| Crystal | Symmetry | Theory | Average plasma frequency [eV] |
|---|---|---|---|
| NiTe2 | Pnnm, no. 58 | r2SCAN, from the Fermi surface | 4.36 |
| Cu3NiW2Hf3 | I4mm, no. 107 | r2SCAN, from the Fermi surface | 3.88 |
| Ni12TaTi3 | Im-3m, no. 229 | r2SCAN, from the Fermi surface | 3.00 |
| Al3Np | Pm-3m, no. 221 | r2SCAN, from the Fermi surface | 3.63 |
| L21 AlTaCo2 | - | r2SCAN, from the Fermi surface | 3.23 |
| Hf2MoAl3 | R-3m | r2SCAN, from the Fermi surface | 3.82 |
| D03 AlCu3 | - | r2SCAN, from the Fermi surface | 9.25 |
| PtNi4Hf | F-43m, no. 216 | r2SCAN, from the Fermi surface | 3.11 |
| NiSbAs | P213 | r2SCAN, from the Fermi surface | 2.32 |
| Ni3Hf | Pm-3m, no. 221 | r2SCAN, from the Fermi surface | 2.45 |
| HfNi5 | F-43m | r2SCAN, from the Fermi surface | 2.84 |
| Hf2GaAl | P21/c | r2SCAN, from the Fermi surface | 2.72 |
| CrB-type IrTh | - | r2SCAN, from the Fermi surface | 5.56 |
| Al2Cu2Sr | I4/mmm, no. 139 | r2SCAN, from the Fermi surface | 5.97 |
| Al2Ru2CoTi | P3m1, no. 156 | r2SCAN, from the Fermi surface | 3.54 |
| Ir2Al9 | P21/c | r2SCAN, from the Fermi surface | 3.05 |
| GaCo3Ge2 | P6/mmm, no. 191 | r2SCAN, from the Fermi surface | 3.19 |
| Al2OsFeTa2 | P21/m, no. 11 | r2SCAN, from the Fermi surface | 3.07 |
| AlFeNb | Imma, no. 74 | r2SCAN, from the Fermi surface | 2.02 |
| Ir3Ru3V | P63/m, no. 176 | r2SCAN, from the Fermi surface | 4.33 |
| L12 Ir3Sc | Pm-3m, no. 221 | r2SCAN, from the Fermi surface | 6.22 |
| Al2FeReTa2 | Cmcm, no. 63 | r2SCAN, from the Fermi surface | 3.08 |
| GaCo3TaHf | Cmc21, no. 36 | r2SCAN, from the Fermi surface | 1.47 |
| CoFeTi | Imma, no. 74 | r2SCAN, from the Fermi surface | 3.68 |